## F atom transfer from adsorbed SiClF to the Si-terminated CoSi₂(111) surface, leaving SiCl*
harmonic transition-state theory on RPBE//rev-vdW-DF2 results
log10(k1/s⁻¹), forward step, T = 200 °C: 2.8
log10(k1/s⁻¹), forward step, T = 300 °C: 4.5
log10(k1/s⁻¹), forward step, T = 400 °C: 5.8
log10 of the reverse rate constant in s⁻¹ at 300 °C, per site at unit coverages: 4.9